Computed values

r²SCAN+D4 predicts that YSBr (No. 59) has an enthalpy of formation of -2.32 eV/atom.

r²SCAN gives AuRhLa2 (No. 38) an enthalpy of formation of -0.84 eV/atom.

r²SCAN predicts that MgLi3B2C2 (No. 156) has an enthalpy of formation of -0.30 eV/atom.

r²SCAN+U gives NaNiCo2O6 (C2/m) an enthalpy of formation of -1.12 eV/atom.

GGA-PBE predicts that Cr3Pt3Cs4S8 (No. 35) has an enthalpy of formation of -0.80 eV/atom.

GGA-PBE gives CrTiB3 (No. 63) an enthalpy of formation of -0.80 eV/atom.

GGA-PBE gives double perovskite ScBa2SbO6 an enthalpy of formation of -2.65 eV/atom.

r²SCAN+U+rVV10 predicts that Rb2LiMoCl6 (Fm-3m) has an enthalpy of formation of -1.90 eV/atom.

r²SCAN predicts that NiCoTa (No. 74) has an enthalpy of formation of -0.16 eV/atom.

r²SCAN+rVV10 predicts that Cd2Ba6Li2S9 (No. 164) has an enthalpy of formation of -1.89 eV/atom.

r²SCAN+rVV10 gives ordered PtSe0.5S0.5 (No. 115) an enthalpy of formation of -0.41 eV/atom.

r²SCAN gives Li2Cr2Si2O11 (P1) an enthalpy of formation of -2.33 eV/atom.

r²SCAN predicts that normal spinel magnesium orthostannate has an enthalpy of formation of -2.47 eV/atom.

r²SCAN predicts that Na5Cr2Nb3O10 (P-6m2) has an enthalpy of formation of -2.38 eV/atom.

r²SCAN+U gives MoMgLiF6 (No. 8) an enthalpy of formation of -3.16 eV/atom.

HSE gives monoclinic double perovskite TaLuSr2O6 an enthalpy of formation of -3.29 eV/atom.